Computed values

Within DFT-r2SCAN, orthorhombic Fe2GeO5 (001) (space group Cmcm, no. 63) (film thickness 14.2 Å) is found to have an E_vac − E_CBM of 6.37 eV.
Within DFT-PBEsol, a Hf atom occupying an Al lattice site (Hf_{Al}) in monoclinic AlNbO4 (space group C2/m, no. 12) (Hf doping level: 25%) (remark: doubtful: the result may have an error that comes from the set-up or the analysis) is found to have a largest single-site spin moment (m_max) of 0.059 Bohr magnetons.